Calculated properties

Calculations on Be on Al's site next to Hf on Al's site in wurtzite AlN (P63mc) with PBE0 yield a binding energy (positive if they attract) (Be_Al(0) + Hf_Al(+1) → Be_Al–Hf_Al(+1)) of 0.19 eV, a binding energy (positive if they attract) (Be_Al(-1) + Hf_Al(+1) → Be_Al–Hf_Al(0)) of 0.74 eV and a binding energy (positive if they attract) (Be_Al(-1) + Hf_Al(0) → Be_Al–Hf_Al(-1)) of 0.30 eV. With HSE06, we obtain for an Al–Mg defect pair (Al<sub>Hf</sub>–Mg<sub>Hf</sub>) in o-HfO<sub>2</sub> (Pca2<sub>1</sub>, no. 29) (remark: shallow levels aren't counted) a lowest stable charge of -3 e.